Computed values

compound & space group & case & theory & result \\
\hline
ordered InSb0.25As0.5P0.25 & Pm & 2/2 SL & PET-OMat-S (machine-learned potential) & E_f -0.18 eV/atom \\
MoCoRhGa & P4/nmm & 1/1 SL & mBEEF & calculated electronic band gap 0.00 eV \\